First-principles data

When Si3Ge2C3 (No. 35) is calculated with SCAN, the mixing enthalpy with respect to P-43m Si5C3 and P-43m Ge5C3 is 30.84 meV per atom.